Relaxed structures from a DFT study of interstitial Be at the 90° Shockley partial in Si (Fd-3m)

They can include metastable forms and reference structures, such as a clean host or a free molecule. Learned potentials proposed many of the starting structures, and made any amorphous part.

The defect in the dipole's cell (BeSi576), relaxed in r2SCAN:
577
Lattice="18.8433 -18.9121 -0.0004 21.0148 18.9121 -0.0003 0 0 15.3992" pbc="T T T"
Si 16.46 -12.992 0.039
Si 23.085 -12.99 0.044
Si 18.674 -12.203 0.036
Si 25.257 -12.154 0.04
Si 11.929 -9.858 0.026
Si 7.476 -6.661 0.048
Si 9.706 -5.792 0.044
Si 30.742 3.358 0.039
Si 30.72 5.78 0.03
Si 32.951 6.653 0.038
Si 26.255 9.055 0.002
Si 28.495 9.851 0.029
Si 15.178 12.165 0.027
Si 21.757 12.21 0.033
Si 17.351 13 0.031
Si 23.973 12.997 0.043
Si 21.011 -16.152 0.093
Si 16.562 -15.351 0.075
Si 9.696 -3.375 0.066
Si 31.877 -2.928 0.074
Si 5.073 -2.75 0.102
Si 35.368 2.753 0.081
Si 8.646 2.899 0.129
Si 4.343 3.569 0.098
Si 17.262 15.351 0.076
Si 23.877 15.357 0.083
Si 19.436 16.161 0.082
Si 31.504 -0.619 0.202
Si 37.978 -0.391 0.154
Si 2.49 0.403 0.179
Si 35.729 0.399 0.193
Si 4.745 -0.393 0.253
Si 9.091 0.62 0.53
Si 11.357 0.629 1.426
Si 15.734 -0.397 1.698
Si 26.44 -3.578 1.833
Si 13.146 -3.477 1.825
Si 19.889 -3.545 1.84
Si 28.64 -2.823 1.844
Si 15.444 -2.743 1.825
Si 22.121 -2.737 1.84
Si 29.078 -0.482 1.784
Si 22.357 -0.384 1.789
Si 17.992 0.394 1.767
Si 24.598 0.414 1.761
Si 18.277 2.743 1.824
Si 24.951 2.754 1.845
Si 11.774 2.912 1.786
Si 20.512 3.55 1.84
Si 13.988 3.598 1.807
Si 14.051 5.937 1.847
Si 15.29 -9.848 1.925
Si 21.946 -9.845 1.922
Si 28.52 -9.794 1.873
Si 17.522 -9.06 1.917
Si 24.141 -9.035 1.915
Si 30.74 -6.781 1.875
Si 17.553 -6.697 1.879
Si 24.158 -6.691 1.881
Si 13.083 -5.858 1.878
Si 19.785 -5.904 1.875
Si 26.363 -5.917 1.868
Si 27.254 3.49 1.854
Si 20.627 5.909 1.873
Si 27.331 5.866 1.891
Si 29.596 6.615 1.949
Si 16.258 6.702 1.869
Si 22.86 6.7 1.885
Si 9.686 6.801 1.865
Si 16.284 9.045 1.906
Si 22.898 9.063 1.919
Si 11.903 9.813 1.868
Si 25.13 9.845 1.931
Si 18.48 9.853 1.915
Si 17.699 -16.145 2.009
Si 19.895 -15.351 2.01
Si 13.087 -13.035 1.968
Si 19.788 -12.995 1.967
Si 15.314 -12.22 1.957
Si 21.985 -12.199 1.963
Si 10.814 -9.033 1.953
Si 10.826 -6.627 1.956
Si 32.924 -5.986 1.958
Si 6.321 -5.89 1.978
Si 32.888 -3.659 2.029
Si 6.25 -3.517 2.015
Si 35.008 -2.751 2.004
Si 8.469 -2.651 2.027
Si 31.941 2.633 1.992
Si 5.441 2.768 2.033
Si 34.169 3.501 1.993
Si 7.568 3.663 2.041
Si 7.508 5.994 1.97
Si 29.61 9.022 1.952
Si 18.446 12.207 1.953
Si 25.109 12.216 1.963
Si 20.644 13.002 1.963
Si 20.544 15.357 2.003
Si 22.74 16.15 2.015
Si 1.42 -0.401 2.097
Si 34.602 -0.406 2.106
Si 39.028 0.408 2.084
Si 32.273 0.271 2.216
Si 5.811 0.421 2.202
Si 8.09 -0.312 2.388
Si 12.37 -0.305 3.422
Si 14.662 0.406 3.599
Si 27.823 0.354 3.579
Si 12.024 -2.648 3.742
Si 19.057 -0.402 3.705
Si 25.603 -0.397 3.69
Si 21.302 0.41 3.723
Si 14.992 2.75 3.725
Si 10.773 3.761 3.737
Si 18.634 -9.847 3.847
Si 25.223 -9.824 3.844
Si 14.165 -9.057 3.846
Si 20.848 -9.053 3.842
Si 27.419 -9.05 3.801
Si 14.193 -6.674 3.808
Si 20.874 -6.696 3.806
Si 27.418 -6.731 3.789
Si 29.634 -6.05 3.783
Si 16.447 -5.907 3.799
Si 23.086 -5.893 3.802
Si 29.654 -3.747 3.759
Si 16.544 -3.543 3.757
Si 23.185 -3.539 3.767
Si 18.804 -2.754 3.762
Si 25.403 -2.75 3.753
Si 28.354 2.668 3.78
Si 21.594 2.76 3.765
Si 17.215 3.537 3.752
Si 23.854 3.551 3.775
Si 17.322 5.894 3.789
Si 23.964 5.913 3.808
Si 10.779 6.066 3.777
Si 12.997 6.745 3.776
Si 19.536 6.698 3.802
Si 26.22 6.677 3.821
Si 13.002 9.066 3.797
Si 19.572 9.056 3.836
Si 15.201 9.833 3.835
Si 21.787 9.849 3.848
Si 21.011 -16.154 3.942
Si 16.552 -15.355 3.923
Si 16.454 -12.996 3.888
Si 23.084 -12.993 3.894
Si 18.669 -12.207 3.885
Si 25.255 -12.158 3.889
Si 11.926 -9.862 3.876
Si 7.477 -6.662 3.896
Si 9.707 -5.793 3.893
Si 9.697 -3.376 3.915
Si 31.774 -2.871 3.94
Si 35.354 2.749 3.928
Si 30.711 3.353 3.893
Si 4.342 3.567 3.947
Si 30.71 5.775 3.884
Si 32.942 6.648 3.888
Si 26.254 9.056 3.853
Si 28.496 9.85 3.877
Si 15.173 12.165 3.878
Si 21.758 12.209 3.882
Si 17.344 13.003 3.88
Si 23.973 12.996 3.893
Si 17.251 15.356 3.925
Si 23.878 15.356 3.932
Si 19.427 16.16 3.933
Si 5.074 -2.751 3.952
Si 37.933 -0.396 4
Si 2.492 0.402 4.027
Si 35.663 0.391 4.031
Si 8.647 2.899 3.978
Si 4.747 -0.394 4.102
Si 31.244 -0.595 4.218
Si 9.093 0.621 4.379
Si 29.014 -0.599 5.318
Si 11.359 0.63 5.276
Si 15.732 -0.397 5.552
Si 17.991 0.394 5.624
Si 24.594 0.415 5.634
Si 11.774 2.912 5.636
Si 28.52 -9.794 5.723
Si 30.736 -6.779 5.717
Si 17.553 -6.696 5.73
Si 24.159 -6.695 5.729
Si 13.083 -5.858 5.728
Si 19.785 -5.904 5.727
Si 26.363 -5.924 5.711
Si 26.426 -3.587 5.681
Si 13.146 -3.477 5.676
Si 19.891 -3.546 5.692
Si 28.637 -2.891 5.657
Si 15.445 -2.743 5.676
Si 22.125 -2.739 5.692
Si 22.356 -0.386 5.656
Si 18.277 2.742 5.676
Si 24.947 2.755 5.7
Si 20.512 3.55 5.694
Si 27.247 3.493 5.711
Si 13.987 3.6 5.657
Si 14.05 5.939 5.697
Si 20.627 5.908 5.725
Si 27.328 5.868 5.746
Si 16.258 6.701 5.718
Si 22.86 6.7 5.737
Si 9.686 6.802 5.715
Si 11.902 9.816 5.72
Si 13.088 -13.027 5.817
Si 19.786 -12.996 5.815
Si 15.315 -12.216 5.807
Si 21.983 -12.2 5.812
Si 15.291 -9.845 5.775
Si 21.945 -9.846 5.771
Si 17.522 -9.059 5.767
Si 10.813 -9.033 5.802
Si 24.14 -9.038 5.764
Si 10.826 -6.627 5.806
Si 32.915 -5.971 5.799
Si 6.322 -5.891 5.827
Si 31.948 2.646 5.847
Si 34.174 3.513 5.842
Si 7.508 5.995 5.82
Si 29.593 6.618 5.801
Si 16.283 9.044 5.754
Si 29.61 9.025 5.803
Si 22.899 9.062 5.769
Si 25.131 9.845 5.782
Si 18.479 9.853 5.764
Si 18.445 12.208 5.799
Si 25.11 12.215 5.813
Si 20.643 13.002 5.81
Si 20.544 15.358 5.849
Si 17.696 -16.145 5.854
Si 19.893 -15.351 5.857
Si 32.857 -3.636 5.855
Si 6.251 -3.518 5.863
Si 34.992 -2.757 5.855
Si 8.47 -2.651 5.875
Si 1.415 -0.402 5.937
Si 39.018 0.406 5.916
Si 5.442 2.768 5.882
Si 7.568 3.663 5.89
Si 22.74 16.15 5.862
Si 34.599 -0.413 5.984
Si 5.816 0.422 6.049
Si 32.295 0.293 6.11
Si 8.092 -0.312 6.237
Si 12.368 -0.305 7.272
Si 28.026 0.311 7.334
Si 14.658 0.407 7.45
Si 25.732 -0.393 7.498
Si 27.424 -6.725 7.637
Si 29.641 -6.043 7.632
Si 16.449 -5.905 7.65
Si 29.65 -3.738 7.606
Si 16.547 -3.542 7.608
Si 23.2 -3.531 7.618
Si 18.808 -2.753 7.615
Si 25.421 -2.738 7.6
Si 12.023 -2.648 7.592
Si 19.059 -0.401 7.562
Si 21.306 0.41 7.584
Si 28.39 2.654 7.613
Si 14.991 2.751 7.575
Si 21.595 2.76 7.619
Si 17.214 3.537 7.602
Si 23.856 3.551 7.63
Si 10.772 3.761 7.587
Si 17.322 5.893 7.638
Si 10.778 6.067 7.628
Si 12.996 6.748 7.627
Si 13 9.069 7.648
Si 16.458 -12.991 7.737
Si 23.085 -12.991 7.743
Si 18.673 -12.203 7.734
Si 25.256 -12.155 7.739
Si 11.929 -9.855 7.726
Si 18.638 -9.843 7.697
Si 25.226 -9.822 7.693
Si 14.168 -9.052 7.696
Si 20.852 -9.049 7.691
Si 27.422 -9.045 7.65
Si 7.477 -6.661 7.747
Si 14.195 -6.671 7.658
Si 20.882 -6.691 7.655
Si 23.095 -5.886 7.65
Si 9.706 -5.792 7.743
Si 30.728 3.373 7.745
Si 30.718 5.789 7.736
Si 23.965 5.913 7.661
Si 19.536 6.698 7.652
Si 26.22 6.677 7.675
Si 32.949 6.658 7.738
Si 19.573 9.056 7.684
Si 26.254 9.056 7.705
Si 15.2 9.836 7.679
Si 21.788 9.849 7.697
Si 28.496 9.851 7.729
Si 15.172 12.17 7.716
Si 21.759 12.209 7.73
Si 17.346 13.002 7.727
Si 23.974 12.995 7.742
Si 21.012 -16.152 7.789
Si 16.558 -15.351 7.772
Si 9.697 -3.375 7.765
Si 31.783 -2.883 7.8
Si 5.075 -2.751 7.799
Si 37.956 -0.394 7.845
Si 35.361 2.756 7.776
Si 8.646 2.899 7.828
Si 4.344 3.569 7.795
Si 17.253 15.354 7.769
Si 23.881 15.355 7.779
Si 19.43 16.161 7.778
Si 4.75 -0.394 7.945
Si 2.497 0.404 7.864
Si 35.696 0.4 7.877
Si 31.332 -0.601 8.153
Si 9.091 0.621 8.229
Si 11.356 0.63 9.126
Si 29.09 -0.602 9.186
Si 15.73 -0.396 9.402
Si 26.443 -3.575 9.531
Si 13.145 -3.476 9.526
Si 19.901 -3.541 9.543
Si 28.659 -2.883 9.517
Si 15.444 -2.743 9.525
Si 22.139 -2.734 9.541
Si 22.412 -0.385 9.491
Si 17.987 0.395 9.475
Si 24.68 0.403 9.454
Si 18.276 2.744 9.526
Si 24.971 2.75 9.544
Si 11.773 2.912 9.486
Si 27.274 3.477 9.55
Si 13.986 3.601 9.508
Si 20.512 3.551 9.545
Si 14.049 5.941 9.548
Si 15.296 -9.839 9.625
Si 21.949 -9.841 9.621
Si 28.521 -9.79 9.573
Si 17.527 -9.055 9.617
Si 24.145 -9.032 9.614
Si 30.738 -6.77 9.57
Si 17.558 -6.692 9.579
Si 24.166 -6.688 9.579
Si 32.926 -5.985 9.648
Si 13.083 -5.857 9.578
Si 19.791 -5.9 9.576
Si 26.372 -5.914 9.559
Si 20.626 5.91 9.575
Si 27.339 5.858 9.592
Si 16.257 6.702 9.565
Si 22.86 6.701 9.588
Si 9.686 6.804 9.565
Si 16.284 9.044 9.597
Si 22.898 9.063 9.62
Si 11.902 9.823 9.573
Si 25.131 9.845 9.634
Si 18.48 9.852 9.611
Si 18.448 12.205 9.645
Si 17.705 -16.141 9.701
Si 19.9 -15.347 9.706
Si 13.097 -13.017 9.667
Si 19.791 -12.991 9.664
Si 15.324 -12.209 9.657
Si 21.988 -12.196 9.661
Si 10.815 -9.03 9.653
Si 10.826 -6.625 9.657
Si 6.321 -5.89 9.677
Si 32.88 -3.657 9.699
Si 6.25 -3.517 9.713
Si 35.009 -2.76 9.703
Si 8.469 -2.651 9.726
Si 31.97 2.66 9.697
Si 5.44 2.769 9.732
Si 34.191 3.525 9.693
Si 7.567 3.664 9.74
Si 7.508 5.996 9.67
Si 29.599 6.623 9.653
Si 29.611 9.028 9.654
Si 25.109 12.216 9.664
Si 20.646 13 9.658
Si 20.549 15.356 9.694
Si 22.745 16.151 9.708
Si 1.436 -0.399 9.779
Si 34.667 -0.408 9.834
Si 39.052 0.414 9.752
Si 5.81 0.421 9.899
Si 32.394 0.324 9.984
Si 8.088 -0.312 10.087
Si 12.365 -0.305 11.122
Si 28.065 0.319 11.219
Si 14.655 0.407 11.299
Si 12.022 -2.648 11.442
Si 19.073 -0.4 11.401
Si 25.762 -0.391 11.365
Si 21.329 0.408 11.414
Si 14.99 2.751 11.424
Si 10.771 3.761 11.437
Si 18.642 -9.839 11.547
Si 25.229 -9.817 11.543
Si 14.17 -9.05 11.546
Si 20.856 -9.045 11.541
Si 27.425 -9.037 11.501
Si 14.197 -6.67 11.508
Si 20.886 -6.687 11.505
Si 27.429 -6.714 11.488
Si 29.646 -6.026 11.49
Si 16.45 -5.903 11.498
Si 23.1 -5.882 11.499
Si 29.692 -3.715 11.465
Si 16.548 -3.54 11.456
Si 23.211 -3.526 11.471
Si 18.809 -2.752 11.46
Si 25.438 -2.734 11.454
Si 28.407 2.664 11.473
Si 21.603 2.759 11.464
Si 17.212 3.541 11.452
Si 23.866 3.546 11.472
Si 17.32 5.897 11.488
Si 23.969 5.909 11.507
Si 10.778 6.066 11.477
Si 12.995 6.749 11.478
Si 19.535 6.7 11.501
Si 26.226 6.668 11.522
Si 13 9.071 11.498
Si 19.571 9.058 11.534
Si 15.205 9.825 11.527
Si 21.786 9.851 11.547
Si 21.012 -16.151 11.64
Si 16.571 -15.343 11.621
Si 16.466 -12.985 11.586
Si 23.086 -12.989 11.593
Si 18.679 -12.198 11.584
Si 25.258 -12.152 11.589
Si 11.932 -9.852 11.576
Si 7.476 -6.66 11.597
Si 9.706 -5.792 11.594
Si 9.695 -3.375 11.616
Si 31.833 -2.885 11.642
Si 35.379 2.763 11.624
Si 30.746 3.377 11.597
Si 4.344 3.57 11.646
Si 30.725 5.792 11.585
Si 32.956 6.662 11.589
Si 26.256 9.051 11.554
Si 28.495 9.852 11.579
Si 15.183 12.154 11.561
Si 21.758 12.211 11.581
Si 17.355 12.995 11.576
Si 23.973 12.998 11.592
Si 17.27 15.345 11.613
Si 23.878 15.357 11.63
Si 19.443 16.159 11.623
Si 5.074 -2.75 11.65
Si 38.011 -0.391 11.681
Si 2.493 0.404 11.721
Si 35.781 0.416 11.703
Si 8.646 2.899 11.678
Si 4.747 -0.393 11.799
Si 31.427 -0.597 11.958
Si 9.088 0.62 12.08
Si 11.354 0.63 12.976
Si 29.197 -0.545 13.072
Si 15.733 -0.396 13.246
Si 22.403 -0.384 13.336
Si 17.992 0.395 13.314
Si 24.669 0.405 13.305
Si 11.772 2.912 13.336
Si 28.521 -9.791 13.422
Si 30.742 -6.768 13.42
Si 17.558 -6.691 13.428
Si 24.167 -6.682 13.429
Si 13.083 -5.858 13.428
Si 19.791 -5.9 13.424
Si 26.376 -5.906 13.41
Si 26.447 -3.562 13.397
Si 13.145 -3.476 13.375
Si 19.898 -3.541 13.389
Si 28.673 -2.867 13.377
Si 15.444 -2.743 13.373
Si 22.134 -2.734 13.387
Si 18.278 2.744 13.372
Si 24.967 2.75 13.395
Si 27.271 3.471 13.405
Si 13.986 3.599 13.357
Si 20.514 3.551 13.388
Si 14.051 5.938 13.396
Si 20.627 5.909 13.422
Si 27.34 5.854 13.445
Si 16.257 6.703 13.418
Si 22.86 6.7 13.434
Si 9.686 6.804 13.414
Si 11.902 9.823 13.425
Si 13.105 -13.013 13.516
Si 19.791 -12.991 13.516
Si 15.328 -12.206 13.507
Si 21.988 -12.194 13.512
Si 15.298 -9.837 13.475
Si 21.951 -9.839 13.471
Si 17.528 -9.053 13.467
Si 10.815 -9.031 13.503
Si 24.147 -9.028 13.464
Si 10.826 -6.626 13.507
Si 32.939 -6.005 13.492
Si 6.321 -5.89 13.527
Si 32.913 -3.686 13.534
Si 35.032 -2.767 13.545
Si 31.995 2.657 13.538
Si 34.204 3.531 13.542
Si 7.508 5.996 13.52
Si 29.599 6.621 13.501
Si 16.284 9.046 13.453
Si 29.611 9.027 13.503
Si 22.898 9.063 13.468
Si 25.13 9.845 13.48
Si 18.48 9.852 13.464
Si 18.448 12.206 13.5
Si 25.109 12.216 13.513
Si 20.645 13.002 13.511
Si 20.547 15.358 13.549
Si 17.704 -16.142 13.556
Si 19.899 -15.348 13.558
Si 6.248 -3.517 13.564
Si 8.468 -2.651 13.576
Si 1.429 -0.399 13.641
Si 34.764 -0.407 13.636
Si 39.043 0.411 13.623
Si 5.44 2.769 13.583
Si 7.567 3.664 13.591
Si 22.743 16.152 13.562
Si 32.543 0.338 13.737
Si 5.808 0.421 13.751
Si 8.087 -0.312 13.938
Si 12.369 -0.305 14.971
Si 14.66 0.406 15.146
Be 29.46 -1.313 15.16
Si 19.063 -0.401 15.246
Si 25.691 -0.399 15.241
Si 27.942 0.338 15.16
Si 27.411 -6.723 15.342
Si 29.631 -6.056 15.343
Si 16.448 -5.905 15.348
Si 16.546 -3.542 15.305
Si 23.191 -3.532 15.318
Si 18.806 -2.753 15.308
Si 25.412 -2.742 15.312
Si 12.023 -2.648 15.291
Si 21.311 0.41 15.256
Si 14.992 2.75 15.273
Si 28.399 2.665 15.337
Si 21.597 2.76 15.311
Si 17.214 3.539 15.3
Si 23.858 3.549 15.319
Si 10.772 3.761 15.287
Si 17.322 5.895 15.338
Si 10.779 6.066 15.327
Si 12.997 6.744 15.326
Si 13.004 9.065 15.346
Si 18.638 -9.843 15.397
Si 25.226 -9.82 15.394
Si 14.168 -9.054 15.395
Si 20.852 -9.049 15.391
Si 27.423 -9.045 15.351
Si 14.195 -6.672 15.357
Si 20.88 -6.692 15.354
Si 23.093 -5.887 15.35
Si 29.703 -3.738 15.355
Si 23.966 5.911 15.355
Si 19.536 6.699 15.351
Si 26.221 6.675 15.368
Si 19.572 9.057 15.385
Si 15.203 9.833 15.384
Si 21.787 9.85 15.397
